DFT results

Crystal  System  Method  Remark  ΔE_B(O 1s, initial state) with respect to the pristine-film O average [eV]  Initial-state chemical shift of the O 1s XPS binding energy from the same atom's defect-free value [eV]
amorphous ternary oxide containing gallium and zinc in a mole ratio of 1 to 2  O atom (bonded to 1 Ga and 2 Zn; 3.44 Å from the defect) at an O vacancy holding one H (charge -1; as H on metal; the missing O was bonded to 1 Ga and 3 Zn; nearest metals Zn at 1.3 Å, Ga at 1.7 Å, Zn at 2.0 Å, Zn at 2.1 Å and Zn at 3.2 Å)  r2SCAN meta-GGA  not checked against measurements; a learned potential made the glass; it may ionize in a larger cell; metals trap two of the electrons, and in HSE06 such forms are almost never as stable as charge +1; without the cell's charged background, about 0.2 eV higher per unit of positive charge; with the core hole its sign may differ  -0.31  -0.14
amorphous ternary oxide containing indium and gallium in a mole ratio of 1 to 2  O atom (bonded to 1 In and 2 Ga; to 1 In and 3 Ga without the defect; 2.80 Å from the defect) at an O vacancy with one H 3.6 Å away (charge -1; as H on metal; the missing O was bonded to 1 In and 2 Ga; the metals nearest to the vacant site are In at 1.5 Å, Ga at 1.7 Å, In at 2.5 Å, Ga at 3.0 Å and Ga at 3.3 Å)  r2SCAN meta-GGA  not checked against measurements; a learned potential made the glass; metals trap two of the electrons, and in HSE06 such forms are almost never as stable as charge +1; without the cell's charged background, about 0.2 eV higher per unit of positive charge; with the core hole its sign may differ  -0.04  0.05
amorphous ternary oxide containing indium and gallium in a mole ratio of 1 to 1  O atom (bonded to 2 In and 1 Ga; 3.78 Å from the defect) at interstitial H (charge -1; as a hydroxyl; nearest metals Ga at 2.3 Å, Ga at 2.6 Å, In at 2.6 Å, Ga at 2.6 Å and In at 2.7 Å)  r2SCAN meta-GGA  not checked against measurements; a learned potential made the glass; metals trap two of the electrons, and in HSE06 such forms are almost never as stable as charge +1; includes a lasting rearrangement of the glass; without the cell's charged background, about 0.2 eV higher per unit of positive charge; with the core hole its sign may differ  0.00  -0.06
amorphous ternary oxide containing gallium and zinc in a mole ratio of 1 to 1  O atom (bonded to 1 Ga and 2 Zn; 3.34 Å from the defect) at an O vacancy holding one H (charge -1; as H on metal; the missing O was bonded to 2 Ga and 1 Zn; nearest metals Ga at 1.2 Å, Ga at 1.7 Å, Zn at 2.7 Å, Ga at 3.5 Å and Zn at 3.6 Å)  r2SCAN meta-GGA  not checked against measurements; a learned potential made the glass; metals trap two of the electrons; without the cell's charged background, about 0.2 eV higher per unit of positive charge; with the core hole its sign may differ  -0.34  -0.05
amorphous In-Zn oxide (In:Zn = 1:2)  O atom (neighbours Zn at 1.97 Å (which has 4 O), Zn at 2.03 Å (4 O), In at 2.11 Å (5 O), In at 2.31 Å (6 O); 2.23 Å from the defect) at an O vacancy (charge +2; the missing O was bonded to 2 In and 2 Zn; nearest metals Zn at 1.7 Å, In at 2.2 Å, In at 2.3 Å, Zn at 2.9 Å and Zn at 3.2 Å)  r2SCAN meta-GGA  not checked against measurements; a learned potential made the glass; without the cell's charged background, about 0.2 eV higher per unit of positive charge; with the core hole its sign may differ  0.75  0.60
amorphous In-Zn oxide (In:Zn = 2:1)  O atom (neighbours Zn at 1.91 Å (which has 5 O), Zn at 1.92 Å (4 O), In at 2.24 Å (4 O); 3.1 Å from the defect) at an O vacancy (charge 0; the missing O was bonded to 3 In; nearest metals In at 1.3 Å, In at 1.7 Å, In at 3.4 Å, Zn at 3.5 Å and In at 3.5 Å)  r2SCAN meta-GGA  not checked against measurements; a learned potential made the glass; the structure isn't a minimum in HSE06; it may ionize in a larger cell; includes a lasting rearrangement of the glass; with the core hole its sign may differ  -0.61  -0.73
a-In–Ga–Zn–O with cation ratio In:Ga:Zn = 2:1:3  O atom (bonded to 2 In and 1 Zn; 2.81 Å from the defect) at an O vacancy (charge 0; the missing O was bonded to 3 In and 1 Zn; nearest metals In at 1.7 Å, Zn at 1.9 Å, In at 2.5 Å, In at 2.6 Å and In at 3.2 Å)  r2SCAN meta-GGA  not checked against measurements; a learned potential made the glass; includes a lasting rearrangement of the glass; with the core hole its sign may differ  0.06  0.42
amorphous ternary oxide containing gallium and zinc in a mole ratio of 1 to 5  O atom (bonded to 4 Zn; 3.99 Å from the defect) at an O vacancy (charge +2; the missing O was bonded to 4 Zn; nearest metals Zn at 2.3 Å, Zn at 2.4 Å, Zn at 2.6 Å, Zn at 3.3 Å and Zn at 3.4 Å)  r2SCAN meta-GGA  not checked against measurements; a learned potential made the glass; without the cell's charged background, about 0.2 eV higher per unit of positive charge; with the core hole its sign may differ  0.15  0.06
a-In–Ga–Zn–O with cation ratio In:Ga:Zn = 5:1:3  O atom (bonded to 2 In and 1 Zn; 3.79 Å from the defect) at interstitial H (charge +1; as a hydroxyl; nearest metals Ga at 2.5 Å, In at 2.6 Å, In at 2.6 Å, In at 2.9 Å and In at 3.1 Å)  r2SCAN meta-GGA  not checked against measurements; a learned potential made the glass; without the cell's charged background, about 0.2 eV higher per unit of positive charge; with the core hole its sign may differ  -0.59  0.09
a-In–Ga–Zn–O with cation ratio In:Ga:Zn = 1:1:4  O atom (of a hydroxyl; neighbours Zn at 2.03 Å (which has 4 O), Zn at 2.04 Å (4 O), Zn at 2.14 Å (4 O); H at 0.985 Å; 0.98 Å from the defect) at interstitial H (charge -1; as a hydroxyl; nearest metals Zn at 2.5 Å, Zn at 2.5 Å, Zn at 2.5 Å, Zn at 2.8 Å and Ga at 3.2 Å)  r2SCAN meta-GGA  not checked against measurements; a learned potential made the glass; it may ionize in a larger cell; metals trap two of the electrons, and in HSE06 such forms are almost never as stable as charge +1; without the cell's charged background, about 0.2 eV higher per unit of positive charge; with the core hole its sign may differ  1.04  1.40
amorphous ternary oxide containing indium and zinc in a mole ratio of 5 to 1  O atom (bonded to 3 In; 3.87 Å from the defect) at an O vacancy holding two H (charge 0; as two H on metals; the missing O was bonded to 2 In and 1 Zn; nearest metals Zn at 1.9 Å, In at 2.2 Å, In at 2.4 Å, Zn at 3.2 Å and In at 3.4 Å)  r2SCAN meta-GGA  not checked against measurements; a learned potential made the glass; the structure isn't a minimum in HSE06; with the core hole its sign may differ  -0.06  0.22
amorphous ternary oxide containing indium and zinc in a mole ratio of 1 to 3  O atom (of a hydroxyl; neighbours Zn at 2.04 Å (which has 4 O), Zn at 2.07 Å (4 O), In at 2.31 Å (6 O); H at 1.005 Å; 1.01 Å from the defect) at interstitial H (charge +1; as a hydroxyl; nearest metals Zn at 2.2 Å, Zn at 2.5 Å, In at 2.7 Å, In at 2.8 Å and Zn at 2.8 Å)  r2SCAN meta-GGA  not checked against measurements; a learned potential made the glass; without the cell's charged background, about 0.2 eV higher per unit of positive charge; with the core hole its sign may differ  0.89  1.11
amorphous ternary oxide containing gallium and zinc in a mole ratio of 2 to 1  O atom (bonded to 1 Ga and 2 Zn; 3.97 Å from the defect) at interstitial H (charge +1; as a hydroxyl; nearest metals Ga at 2.3 Å, Ga at 2.4 Å, Ga at 2.6 Å, Zn at 2.6 Å and Zn at 3.0 Å)  r2SCAN meta-GGA  not checked against measurements; a learned potential made the glass; without the cell's charged background, about 0.2 eV higher per unit of positive charge; with the core hole its sign may differ  -0.51  -0.08
amorphous ternary oxide containing indium and zinc in a mole ratio of 1 to 5  O atom (bonded to 1 In and 3 Zn; 3.12 Å from the defect) at an O vacancy holding one H (charge +1; as H on metal; the missing O was bonded to 2 In and 2 Zn; nearest metals Zn at 2.0 Å, Zn at 2.0 Å, In at 2.2 Å, In at 2.9 Å and Zn at 3.2 Å)  r2SCAN meta-GGA  not checked against measurements; a learned potential made the glass; without the cell's charged background, about 0.2 eV higher per unit of positive charge; with the core hole its sign may differ  0.54  0.22
amorphous ternary oxide containing indium and gallium in a mole ratio of 1 to 5  O atom (bonded to 1 In and 2 Ga; 3.13 Å from the defect) at interstitial H (charge +1; as a hydroxyl; nearest metals Ga at 2.5 Å, Ga at 2.6 Å, In at 2.7 Å, Ga at 3.2 Å and Ga at 3.4 Å)  r2SCAN meta-GGA  not checked against measurements; a learned potential made the glass; includes a lasting rearrangement of the glass; without the cell's charged background, about 0.2 eV higher per unit of positive charge; with the core hole its sign may differ  0.56  0.43
amorphous ternary oxide containing gallium and zinc in a mole ratio of 5 to 1  O atom (neighbours Ga at 1.86 Å (which has 4 O), Ga at 1.89 Å (4 O), Ga at 1.98 Å (4 O); 1.81 Å from the defect) at an O vacancy (charge +2; the missing O was bonded to 3 Ga; nearest metals Ga at 1.8 Å, Ga at 2.4 Å, Ga at 2.6 Å, Ga at 2.9 Å and Ga at 3.3 Å)  r2SCAN meta-GGA  not checked against measurements; a learned potential made the glass; includes a lasting rearrangement of the glass; without the cell's charged background, about 0.2 eV higher per unit of positive charge; with the core hole its sign may differ  0.70  0.79
amorphous ternary oxide containing indium and gallium in a mole ratio of 2 to 1  O atom (bonded to 2 In and 2 Ga; 2.54 Å from the defect) at interstitial H (charge +1; as a hydroxyl; nearest metals In at 2.5 Å, In at 2.7 Å, Ga at 2.7 Å, In at 2.7 Å and In at 2.9 Å)  r2SCAN meta-GGA  not checked against measurements; a learned potential made the glass; without the cell's charged background, about 0.2 eV higher per unit of positive charge; with the core hole its sign may differ  0.44  0.10
a-In–Ga–Zn–O with cation ratio In:Ga:Zn = 1:3:6  O atom (bonded to 2 Ga and 1 Zn; 3.84 Å from the defect) at interstitial H (charge +1; as a hydroxyl; nearest metals Zn at 2.3 Å, Zn at 2.4 Å, Zn at 2.8 Å, Zn at 2.9 Å and In at 2.9 Å)  r2SCAN meta-GGA  not checked against measurements; a learned potential made the glass; without the cell's charged background, about 0.2 eV higher per unit of positive charge; with the core hole its sign may differ  0.45  0.14
amorphous ternary oxide containing indium and gallium in a mole ratio of 3 to 1  O atom (bonded to 3 In; to 3 In and 1 Ga without the defect; 2.92 Å from the defect) at interstitial H (charge -1; as H on metal; nearest metals In at 1.8 Å, Ga at 2.1 Å, In at 2.7 Å, In at 2.9 Å and In at 3.3 Å)  r2SCAN meta-GGA  not checked against measurements; a learned potential made the glass; usually not the lowest form at this charge; without the cell's charged background, about 0.2 eV higher per unit of positive charge; with the core hole its sign may differ  -0.75  -0.30
a-In–Ga–Zn–O with cation ratio In:Ga:Zn = 4:1:1  O atom (bonded to 2 In and 1 Ga; 4.00 Å from the defect) at an O vacancy holding one H (charge -1; as H on metal; the missing O was bonded to 4 In; nearest metals In at 1.9 Å, In at 1.9 Å, In at 2.2 Å, In at 2.7 Å and In at 3.9 Å)  r2SCAN meta-GGA  not checked against measurements; a learned potential made the glass; it may ionize in a larger cell; metals trap two of the electrons, and in HSE06 such forms are almost never as stable as charge +1; without the cell's charged background, about 0.2 eV higher per unit of positive charge; with the core hole its sign may differ  0.05  0.07
amorphous ternary oxide containing indium and zinc in a mole ratio of 1 to 1  O atom (bonded to 3 In and 1 Zn; 2.79 Å from the defect) at an O vacancy (charge 0; the missing O was bonded to 4 In; nearest metals In at 1.4 Å, In at 2.0 Å, In at 2.4 Å, In at 2.5 Å and Zn at 3.3 Å)  r2SCAN meta-GGA  not checked against measurements; a learned potential made the glass; with the core hole its sign may differ  0.12  0.31
amorphous Ga2O3  O atom (bonded to 3 Ga; 2.89 Å from the defect) at an O vacancy holding one H (charge +1; as H on metal; the missing O was bonded to 3 Ga; nearest metals Ga at 1.9 Å, Ga at 2.2 Å, Ga at 2.2 Å, Ga at 3.2 Å and Ga at 3.4 Å)  r2SCAN meta-GGA  not checked against measurements; a learned potential made the glass; without the cell's charged background, about 0.2 eV higher per unit of positive charge; with the core hole its sign may differ  0.57  0.37
amorphous In-Ga-Zn oxide (In:Ga:Zn = 1:4:1)  O atom (bonded to 1 In and 2 Ga; 3.26 Å from the defect) at interstitial H (charge -1; as a hydroxyl; nearest metals Ga at 2.5 Å, Ga at 2.6 Å, In at 2.8 Å, Ga at 2.8 Å and Ga at 3.6 Å)  r2SCAN meta-GGA  not checked against measurements; a learned potential made the glass; metals trap two of the electrons, and in HSE06 such forms are almost never as stable as charge +1; without the cell's charged background, about 0.2 eV higher per unit of positive charge; with the core hole its sign may differ  -0.25  -0.01
a-In–Ga–Zn–O with cation ratio In:Ga:Zn = 10:1:1  O atom (bonded to 3 In and 1 Zn; 2.79 Å from the defect) at an O vacancy holding one H (charge +1; as H on metal; the missing O was bonded to 4 In; nearest metals In at 2.0 Å, In at 2.5 Å, In at 2.6 Å, In at 3.4 Å and In at 4.2 Å)  r2SCAN meta-GGA  not checked against measurements; a learned potential made the glass; without the cell's charged background, about 0.2 eV higher per unit of positive charge; with the core hole its sign may differ  0.37  0.07
amorphous In-Ga-Zn oxide (In:Ga:Zn = 1:2:1)  O atom (bonded to 1 In, 1 Ga and 1 Zn; 2.47 Å from the defect) at an O vacancy holding two H (charge 0; as two H on metals; the missing O was bonded to 2 Ga and 1 Zn; nearest metals Zn at 1.7 Å, Ga at 1.9 Å, Ga at 2.1 Å, Ga at 3.1 Å and Zn at 3.3 Å)  r2SCAN meta-GGA  not checked against measurements; a learned potential made the glass; with the core hole its sign may differ  0.10  0.03
a-In–Ga–Zn–O with cation ratio In:Ga:Zn = 2:3:1  O atom (bonded to 2 Ga and 1 Zn; 3.60 Å from the defect) at interstitial H (charge -1; as H on metal; nearest metals Ga at 1.5 Å, Ga at 2.5 Å, Ga at 2.7 Å, In at 2.9 Å and In at 3.2 Å)  r2SCAN meta-GGA  not checked against measurements; a learned potential made the glass; usually not the lowest form at this charge; without the cell's charged background, about 0.2 eV higher per unit of positive charge; with the core hole its sign may differ  -0.15  0.00
am-In₂O₃  O atom (bonded to 3 In; 1.52 Å from the defect) at interstitial H (charge +1; as a hydroxyl; nearest metals In at 2.6 Å, In at 2.7 Å, In at 2.7 Å, In at 2.9 Å and In at 2.9 Å)  r2SCAN meta-GGA  not checked against measurements; a learned potential made the glass; without the cell's charged background, about 0.2 eV higher per unit of positive charge; with the core hole its sign may differ  0.25  0.43
low-density amorphous InGaZnO₄ (5.53 g/cm³)  O atom (bonded to 3 In; 2.94 Å from the defect) at an O vacancy with one H 3.2 Å away (charge -1; as H on metal; the missing O was bonded to 3 In and 1 Ga; the metals nearest to the vacant site are Zn at 1.4 Å, In at 1.8 Å, In at 2.3 Å, Ga at 3.0 Å and Ga at 3.5 Å)  r2SCAN meta-GGA  not checked against measurements; a learned potential made the glass; metals trap two of the electrons, and in HSE06 such forms are almost never as stable as charge +1; includes a lasting rearrangement of the glass; without the cell's charged background, about 0.2 eV higher per unit of positive charge; with the core hole its sign may differ  -0.53  -0.13
a-In–Ga–Zn–O with cation ratio In:Ga:Zn = 3:1:1  O atom (bonded to 3 In; 2.86 Å from the defect) at interstitial H (charge -1; as H on metal; nearest metals Ga at 1.8 Å, In at 1.9 Å, Zn at 3.0 Å, In at 3.4 Å and In at 3.4 Å)  r2SCAN meta-GGA  not checked against measurements; a learned potential made the glass; usually not the lowest form at this charge; without the cell's charged background, about 0.2 eV higher per unit of positive charge; with the core hole its sign may differ  -0.70  0.04
a-In–Ga–Zn–O with cation ratio In:Ga:Zn = 1:1:2  O atom (bonded to 2 In and 1 Ga; 3.78 Å from the defect) at an O vacancy holding two H (charge 0; as two H on metals; the missing O was bonded to 2 In and 2 Zn; nearest metals Zn at 1.8 Å, In at 2.2 Å, In at 2.4 Å, Zn at 2.6 Å and Ga at 3.3 Å)  r2SCAN meta-GGA  not checked against measurements; a learned potential made the glass; with the core hole its sign may differ  0.09  0.08